WMoAl10 in P312, +2% biaxial strain in the (0001) plane; DFT-PBE; mean density of states in a window of roughly ±0.4 eV centred on E$_{F}$: 0.200 states/eV per atom; elastic strain energy: 9.641 meV per atom; direction-averaged in-plane stress σ$_{ip}$ (positive for tension): 4.890 GPa
hexagonal diamond elemental silicon, ε$_{biax}$ = +1% in the (10$\bar{1}$0) plane, all other strains zero; PET-OMAD-S (machine-learned potential); elastic strain energy: 2.563 meV per atom; direction-averaged in-plane stress σ$_{ip}$ (positive for tension): 2.019 GPa